* orthorhombic K₂Fe₂O₉As₂ (Pnma): r2SCAN+U magnetic moment 0.0 μB per atom
* cubic InAuPtLu (F4̄3m): DFT-PBE magnetic moment 0.0 μB per atom
* Tm2TeO6 (P-31m): r2SCAN+rVV10 (remark: 4f moments left out) magnetic moment 0.0 μB per atom
* LiFeO2 (P6222): r2SCAN+U magnetic moment 0.0 μB per atom
* triclinic Na₂ZnC₄O₈ (P1̄): hybrid DFT (HSE06) magnetic moment 0.0 μB per atom
* tetragonal AlNaTe₂ (I4̄2d): DFT (r2SCAN) magnetic moment 0.0 μB per atom
* shandite-type Pb₂Ni₃Se₂ (R3̄m): DFT (r2SCAN) (remark: the magnetic order is undecided) magnetic moment 0.0 μB per atom
* monoclinic MnLiSi₂O₆ (C2/c): DFT (r2SCAN) magnetic moment 0.0 μB per atom
* monoclinic NbLiNa₂F₆ (P2₁/c): DFT (r2SCAN) magnetic moment 0.2 μB per atom
* trigonal beryllium carbonate (BeCO₃) (P3₁21): DFT (r2SCAN) magnetic moment 0.0 μB per atom
* tetragonal Ga₄Na (I4/mmm): DFT (r2SCAN) magnetic moment 0.0 μB per atom
* orthorhombic TiCoNa₂O₄ (Imma): DFT (r2SCAN) magnetic moment 0.0 μB per atom
* double perovskite OsLa₂NaO₆: DFT (r2SCAN) magnetic moment 0.0 μB per atom
* ZrFe6Sn6 (P6/mmm): r2SCAN+rVV10 magnetic moment 0.0 μB per atom
* monoclinic copper dichloride (CuCl₂) (Cc): r2SCAN+rVV10 magnetic moment 0.0 μB per atom
* monoclinic Mg₄Mn₅As₆O₂₄ (P2₁/c): DFT (r2SCAN) magnetic moment 0.0 μB per atom